Simulation summary

According to r2SCAN+rVV10//rev-vdW-DF2, the reaction CHCHCHCHC* → CHCHCHC* + CH* on Ir(111) (remark: not checked against measurements) has a reaction energy with each species adsorbed separately of -0.13 eV.
According to LAK + Boltzmann transport with a constant mean free path, CaNi₂As₂ (I4/mmm) (r2SCAN-relaxed structure) (remark: the same calculation in r2SCAN missed its lab check) has a weak-field ordinary Hall coefficient at 295 K with the magnetic field along the a axis of 1.65 ×10⁻¹⁰ m³/C, an ordinary Hall resistivity per unit field ρ_H/B at 295 K for weak B along c (negative for electron-like conduction) of -0.325 ×10⁻¹⁰ m³/C and an orientation-averaged normal Hall coefficient at 295 K (low field, negative for n-type conduction) of 0.992 ×10⁻¹⁰ m³/C.
At the LC-ωPBE-D3(BJ)/SMD//B3LYP-D4 level, the Si-N bond-breaking reaction in wet etching of silicon nitride (modeled as a SiF₃-N(SiH₃)₂ cluster) by aqueous HF₂⁻ with NH₄⁺ (microsolvated by 3 additional H2O, c(preassociated etchant) = 1 mol/L, associative path) (remark: this method missed its lab check) shows a ΔG of the reactant complex vs. separated reactants (25 °C) of 31.5 kJ mol⁻¹, a relative Gibbs energy of intermediate 1 (adduct, 25 °C, separated reactants = 0) of -15.9 kJ mol⁻¹, a Gibbs free energy ΔG at 25 °C of the second transition state, in which the Si–F bond forms and hydrogen is transferred, referenced to infinitely separated reactants of 14.7 kJ mol⁻¹, a G_rel of intermediate 2 (adduct, 25 °C, reference: reactants at infinite separation) of 2.5 kJ mol⁻¹, a free energy of the third transition state (2 hydrogen transfers) relative to the isolated reactants at 25 °C of 2.0 kJ mol⁻¹ and a relative free energy ΔG of the adduct INT3 at 25 °C with the separated reactants as reference of -55.2 kJ mol⁻¹.
According to r2SCAN+rVV10, the band of the symmetric N-H stretch of weakly hydrogen-bonded NH2 bonded to Si (the higher in wavenumber of 2 such; 3 modes per cell) at the reacting site after the step N-H* + MoCl5 → N-MoCl4* + HCl on β-Si₃N₄(0001) covered with NH₂ (6.0 nm⁻²) and NH (6.0 nm⁻²) (in-plane cell area of 1.5 nm²) (remark: such values missed their lab check in r2SCAN+rVV10; the product may have lower forms; rough for a hydrogen-bonded group) has a Morse-estimated fundamental ν_01 of 3355 cm^-1.